DFT results

r2SCAN run on monoclinic Na2Li2TiO4 (C2/m, no. 12) (remark: doubtful) finished: electron effective mass = 1.88 electron masses